Calculated properties

gas-phase reaction Co(acac)(cod) → Co(cod) + acac, acac: acetylacetonato, cod: 1,5-cyclooctadiene by PBE0-D3(BJ) (remark: a ground state's spin is unsure) => shortest Co-O bond length to the leaving ligand in the reactant 1.951 angstrom, longest Co–O distance to the leaving group in the reactant 1.996 angstrom, cumulative Wiberg-Mayer bond order of the leaving ligand to the remaining fragment 0.49, Bader charge of the leaving ligand in the reactant -0.76 e, electronic dissociation energy to unrelaxed fragments 528 kJ/mol